Simulation summary

| Compound | Case | Theory | Remark | Result |
|---|---|---|---|---|
| anatase TiO2 supercell of 16 formula units with 2 Ti replaced by La and 1 O vacancy | most stable configuration found, fully relaxed cell, P1 symmetry | r2SCAN+rVV10 | not checked against measurements; the anatase cell is partly reconstructed | average distance from Ti to its bonded neighbors 1.938 Å; effective coordination number of Ti 5.6; average distance from La to its bonded neighbors 2.368 Å; effective coordination number of La 5.7 |
| (Ga, Mo) co-doped anatase TiO2 (2 Ga_Ti + 1 Mo_Ti in 8 f.u.) | stress-free Cm structure, most stable atomic arrangement found | r2SCAN+rVV10 | not checked against measurements | average distance from Ti to its bonded neighbors 1.943 Å; length of the shortest bond to any titanium atom 1.862 Å; effective coordination number of Ti 5.9; maximum Ti displacement from the ideal position 0.09 Å; average distance from Ga to its bonded neighbors 1.969 Å; length of the shortest bond to any gallium atom 1.924 Å |
| α-PbO2-type TiO2 with 1 Te for Ti in 16 formula units | stress-free, space group C2 | r2SCAN+rVV10 | not checked against measurements; the α-PbO2-type cell's phonons weren't tested | average distance from Ti to its bonded neighbors 1.943 Å; effective coordination number of Ti 5.5; average distance from Te to its bonded neighbors 2.089 Å; effective coordination number of Te 5.8 |
| TiO2 in its rutile form | (001) film, -0.5% epitaxial strain, P42/mnm structure | r2SCAN+rVV10 | not checked against measurements | average distance from Ti to its bonded neighbors 1.951 Å; length of the shortest bond to any titanium atom 1.946 Å; effective coordination number of Ti 6; maximum Ti displacement from the ideal position 0.00 Å; maximum O displacement from the ideal position 0.01 Å |
| TiO2 in the rutile structure with Be on 1 of the Ti sites and H on 2 of the interstitial sites in 16 formula units | most stable configuration found, fully relaxed cell, P1 symmetry | r2SCAN+rVV10 | not checked against measurements; the rutile cell is partly reconstructed; the rutile cell can't hold a distortion that may lower it | average distance from Ti to its bonded neighbors 1.946 Å; length of the shortest bond to any titanium atom 1.798 Å; effective coordination number of Ti 5.7; maximum Ti displacement from the ideal position 0.24 Å; average distance from Be to its bonded neighbors 1.636 Å; length of the shortest bond to any beryllium atom 1.574 Å |
| rutile TiO2 with 1 Bi for Ti and 1 F for O in 8 formula units | lowest arrangement found, stress-free, space group Cm | r2SCAN+rVV10 | not checked against measurements | average distance from Ti to its bonded neighbors 1.927 Å; length of the shortest bond to any titanium atom 1.793 Å; effective coordination number of Ti 5.3; maximum Ti displacement from the ideal position 0.35 Å; average distance from Bi to its bonded neighbors 2.278 Å; length of the shortest bond to any bismuth atom 2.252 Å |
| Ti-site co-substituted α-PbO2-type TiO2 (1 Bi + 1 Ta, 8-f.u. cell) | most stable configuration found, fully relaxed cell, P1 symmetry | r2SCAN+rVV10 | not checked against measurements; the α-PbO2-type cell is partly reconstructed; the α-PbO2-type cell's phonons weren't tested | average distance from Ti to its bonded neighbors 1.938 Å; effective coordination number of Ti 5.4; average distance from Ta to its bonded neighbors 2.039 Å; effective coordination number of Ta 6.1; average distance from Bi to its bonded neighbors 2.313 Å; effective coordination number of Bi 6.3 |
| TiO2 in the rutile structure with Y on 2 of the Ti sites and 1 O site left vacant in 8 formula units | lowest-energy configuration found, (101) film coherently strained to RuO2, space group P1 | r2SCAN+rVV10 | not checked against measurements; the rutile cell is partly reconstructed | average distance from Ti to its bonded neighbors 1.899 Å; length of the shortest bond to any titanium atom 1.760 Å; effective coordination number of Ti 4.9; maximum Ti displacement from the ideal position 0.85 Å; average distance from Y to its bonded neighbors 2.289 Å; length of the shortest bond to any yttrium atom 2.149 Å |